Computed values

When tungsten at the scandium position in Sc$_{2}$NbSi$_{2}$ (P4/mbm) (substitution level 1/12) is calculated with r²SCAN, the ΔE$_{sub}$ is 1.0 eV.
When tin at the hafnium position (site 2 of 3) in Hf$_{3}$TiS$_{8}$ (P2) (substitution level 1/6) is calculated with HSE06 (remark: doubtful: it includes the strain energy of another functional's geometry), the ΔE$_{sub}$ is 4.3 eV.
We ran r²SCAN on Cd substituting for In (next to 4 As) in In3Ga4P3As4 (R3m) (1 in 9) and found that its ΔE$_{sub}$ is 0.8 eV.
When lead at the indium position in InGa$_{2}$AlP$_{4}$ (Pm) (substitution level 1/4) is calculated with HSE06, the ΔE$_{sub}$ is 2.1 eV.
We ran OFR2 on rhodium at the silicon position in tantalum disilicide (TaSi$_{2}$) (P3$_{1}$12) (substitution level 1/18) (remark: doubtful: it includes the strain energy of another functional's geometry) and found that its ΔE$_{sub}$ is 0.9 eV.
When Pb substituting for Bi in ZrPd6Bi (P4/mmm) (1 in 4) is calculated with r²SCAN, the ΔE$_{sub}$ is -0.5 eV.
We ran MACE-MPA-0 (machine-learned potential) on nickel at the silicon position in Cr$_{4}$Al$_{13}$Si$_{4}$ (I$\bar{4}$m2) (substitution level 1/8) and found that its ΔE$_{sub}$ is 0.1 eV.
When cadmium at the gallium position (8-fold site) in Y$_{2}$Pt$_{4}$NiGa$_{3}$ (C222) (substitution level 1/9) is calculated with PET-MAD-S 1.6 (machine-learned potential), the ΔE$_{sub}$ is 0.8 eV.
When tin at the vanadium position in iron vanadate (FeVO$_{4}$) (I$\bar{4}$m2) (substitution level 1/4) is calculated with PBEsol, the ΔE$_{sub}$ is 5.6 eV.
When niobium at the uranium position in U$_{3}$As$_{4}$ (I$\bar{4}$3d) (substitution level 1/12) is calculated with HSE06 (remark: doubtful: it includes the strain energy of another functional's geometry), the ΔE$_{sub}$ is 0.9 eV.
When Mn substituting for Pd in A15 V3Pd (Pm-3n) (1 in 8) is calculated with PBEsol, the ΔE$_{sub}$ is -0.5 eV.
When lead at the tin position in thoreaulite (Ta$_{2}$SnO$_{6}$) (substitution level 1/4) is calculated with PBEsol, the ΔE$_{sub}$ is 0.0 eV.
We ran PBEsol on C substituting for B (6-fold site) in TaFeB (P31m) (1 in 9) and found that its ΔE$_{sub}$ is 1.3 eV.
When gold at the rhodium position (next to 4 Rh, 8 Ti and 2 V) in Ti$_{6}$VRh$_{5}$ (C2/m) (substitution level 1/15) is calculated with HSE06, the ΔE$_{sub}$ is 2.0 eV.
We ran HSE06 on Pb substituting for Ga in MgGa3 (Pm-3m) (1 in 24) (remark: doubtful: the cells may differ in a second way, such as a distortion that only some of them made, so their differences needn't come from the stated change) and found that its ΔE$_{sub}$ is 0.3 eV.
When cadmium at the copper position (site 3 of 3) in Cu$_{5}$Si$_{2}$S$_{7}$ (P1) (substitution level 1/10) is calculated with PBEsol, the ΔE$_{sub}$ is -0.3 eV.